compound; symmetry; case; theory; remark; ⁶³Cu anisotropic hyperfine constant b (A∥ = a + 2b) [MHz]
OZn; -; Ga_Zn-Cu_Zn associate, charge +1, spin 1/2, about C1 symmetry, nucleus: Cu with 4 O at 1.91 to 2.20 Å, part of the defect and with the most spin; PBEsol on HSE06 geometries; "transition-metal guests' couplings missed their lab check; the orbital term is left out, and may be large"; -206
3C-SiC; F-43m; Cu on Si's site, 3C polytype, charge 0, spin 3/2, about Td symmetry, nucleus: Cu with 4 C at 2.01 Å, part of the defect and with the most spin; r²SCAN on HSE06 geometries; "transition-metal guests' couplings missed their lab check; the orbital term is left out, and may be large"; 0.00
alpha-Al2O3; -; Cu_i-Ca_Al associate, charge +1, spin 1/2, about C1 symmetry, nucleus: Cu with 6 O at 1.86 to 2.03 Å and 2 Al at 2.23 to 2.27 Å, part of the defect and with the most spin; DD-PBE0 on HSE06 geometries; "transition-metal guests' couplings missed their lab check; the orbital term is left out, and may be large"; 298